compound  symmetry  case  method  remark  calculated largest eigenvalue gap in the neighborhood of the Fermi level [eV]
magnesium dicarbide (MgC2)  No. 136  point defect Se_C, substituted fraction x = 1/32  DD-r2SCANH  doubtful  2.320